First-principles data

monoclinic Ta-Mo compound Ta₅Mo(100) surface [C2/m, #12], slab thickness = 19.6 Å / HSE06 (remark: doubtful: it includes the strain energy of another functional's geometry) / surface energy: 2.6 J/m2
trigonal Co-In compound Co₂In₃(10-10) surface [P-3m1, #164], slab thickness = 11.3 Å / PBEsol / surface energy: 1.6 J/m2
monoclinic Hf-Pt-Ga compound Hf₂PtGa₂(100) surface [C2/m, #12], slab thickness = 9.0 Å / HISS+SOC (remark: doubtful: it includes the strain energy of another functional's geometry) / surface energy: 2.1 J/m2
orthorhombic Pt-Au compound PtAu₃(110) surface [Pmmm, #47], slab thickness = 11.6 Å / r²SCAN+SOC / surface energy: 1.1 J/m2
tetragonal Nb-Pd compound Nb₃Pd₂(101) surface [I4/mmm, #139], slab thickness = 11.0 Å / MS-B86bl (remark: doubtful: it includes the strain energy of another functional's geometry) / surface energy: 2.4 J/m2
hexagonal silver aluminum oxide AgAlO₂(10-10) surface [P6₃/mmc, #194], slab thickness = 5.0 Å / PBEsol / surface energy: 0.9 J/m2
rhombohedral Ti-W compound Ti₂W₃(0001) surface [R-3m, #166], slab thickness = 9.1 Å / MACE-MPA-0 (machine-learned potential) / surface energy: 2.7 J/m2
La6Co2Pd [P-31m], (11-20) surface, 7.0 Å film / r2SCAN / surface energy: 0.8 J/m2
tetragonal Al(110) surface [I4/mmm, #139], slab thickness = 4.0 Å / EAM (force field) (remark: doubtful) / surface energy: 1.0 J/m2 [measured: Al (Fm-3m): mean surface energy 1.08 J/m² (polycrystal)]
rhombohedral CNb₂Sb(11-20) surface [R-3m, #166], slab thickness = 11.4 Å / PBEsol / surface energy: 2.1 J/m2
tetragonal Sc-Ti-Ga compound ScTi₂Ga₄(101) surface [I4/mmm, #139], slab thickness = 8.3 Å / BEEF-vdW (remark: doubtful: it includes the strain energy of another functional's geometry) / surface energy: 1.4 J/m2
Pb2SnSSe2 [Imm2], (100) surface, 4.2 Å film / r2SCAN / surface energy: 0.2 J/m2
orthorhombic zirconium palladium silicide Zr₂PdSi₂(100) surface [Immm, #71], slab thickness = 3.8 Å / SG4 (remark: doubtful: it includes the strain energy of another functional's geometry) / surface energy: 2.4 J/m2
delafossite CuO₂Y(10-10) surface [R-3m, #166], slab thickness = 5.1 Å / PET-MAD-S 1.6 (machine-learned potential) / surface energy: 2.0 J/m2
marcasite-type OsTe₂(010) surface, slab thickness = 9.6 Å / LDA (remark: doubtful: it includes the strain energy of another functional's geometry) / surface energy: 1.4 J/m2
In5PAs3Sb [Imm2], (100) surface, 8.7 Å film / r2SCAN / surface energy: 0.5 J/m2
rhombohedral manganese nickel fluoride MnNiF₆(11-20) surface [R-3, #148], slab thickness = 7.4 Å / LDA+U (remark: doubtful: it includes the strain energy of another functional's geometry) / surface energy: 1.3 J/m2
tetragonal Rh-Pd-Zn compound Rh₂PdZn₃(110) surface [P4/mmm, #123], slab thickness = 8.4 Å / SOGGA (remark: doubtful: it includes the strain energy of another functional's geometry) / surface energy: 2.0 J/m2
tetragonal Zr-Ga-Al compound ZrGa₂Al(100) surface [I-4m2, #119], slab thickness = 7.7 Å / r2SCAN / surface energy: 1.6 J/m2
tetragonal Fe-Rh-Ni compound FeRhNi₂(100) surface [I4/mmm, #139], slab thickness = 5.3 Å / PBEsol / surface energy: 2.7 J/m2
Ti2Pt3Cu3 [R32], (10-10) surface, 6.1 Å film / PBEsol / surface energy: 2.1 J/m2
monoclinic tin selenide Sn₅Se₄(010) surface [P2₁/c, #14], slab thickness = 11.4 Å / r2SCAN (remark: doubtful: it includes the strain energy of another functional's geometry) / surface energy: 0.3 J/m2
monoclinic potassium tungsten oxide K₂W₂O₇(010) surface [P2₁/c, #14], slab thickness = 13.7 Å / MACE-MPA-0 (machine-learned potential) (remark: doubtful) / surface energy: 0.2 J/m2
Zr2TiCu [P4/mmm], (110) surface, 10.8 Å film / r2SCAN / surface energy: 1.7 J/m2
Ti4MoC4 [I4/m], (001) surface, 4.3 Å film / HSEsol+SOC (remark: doubtful: it includes the strain energy of another functional's geometry) / surface energy: 2.0 J/m2
monoclinic scandium nickel silicide Sc₂Ni₂Si(010) surface [C2/c, #15], slab thickness = 7.5 Å / AM05 (remark: doubtful: it includes the strain energy of another functional's geometry) / surface energy: 2.0 J/m2
hexagonal Ag-Sn compound Ag₃Sn(0001) surface [P6₃/mmc, #194], slab thickness = 7.1 Å / WC / surface energy: 0.9 J/m2
Hf4RhIn [P4/mmm], (110) surface, 9.1 Å film / PET-OMat-S (machine-learned potential) / surface energy: 1.6 J/m2
monoclinic Y-Pt-In compound Y₂Pt₂In₃(110) surface [C2/m, #12], slab thickness = 11.9 Å / r²SCAN+SOC / surface energy: 1.3 J/m2
rhombohedral Ru-Ir-Co compound Ru₂IrCo₄(11-20) surface [R3m, #160], slab thickness = 6.5 Å / MACE-MPA-0 (machine-learned potential) / surface energy: 2.4 J/m2
monoclinic Pt-Au-Zn compound Pt₂AuZn₆(100) surface [C2/m, #12], slab thickness = 8.1 Å / HSE06 (remark: doubtful: it includes the strain energy of another functional's geometry) / surface energy: 1.4 J/m2
Cd4S3Te [R3m], (11-20) surface, 8.5 Å film / r2SCAN / surface energy: 0.3 J/m2